| Formula | Space group | System | Theory | Remark | Result |
|---|---|---|---|---|---|
| intermetallic Nb3WIr2Pt6 | No. 38 | - | r²SCAN | - | theoretical density 18.04 g/cm³; energy relative to competing phases 55 meV atom⁻¹; cohesive energy of the solid 6.92 eV per atom; DOS(EF) 0.53 per eV per atom |
| Ag16PbMg8Ge7Se32 | No. 81 | (2 0 1)-oriented surface | r²SCAN | - | surface energy σ 0.35 J/m^2 |
| LaRh2P2 | I4/mmm | - | r²SCAN | - | calculated energy band gap 0.00 eV |
| NaHf2N3 | Fddd | (103) surface | r²SCAN | - | surface energy σ 1.20 J/m^2 |
| Ga7Se10 (gallium selenide) | No. 155 | - | r2SCAN+rVV10 | - | calculated energy band gap 1.98 eV |
| intermetallic VCrCo2 | No. 225 | - | r²SCAN | - | bulk modulus B 201 GPa |
| Bi3SnTa3WO16 | C2 | - | r²SCAN | - | calculated energy band gap 2.27 eV |
| RbTmZrSe4 (rubidium thulium zirconium selenide) | No. 2 | - | HSE | 4f levels left out | calculated energy band gap 1.99 eV |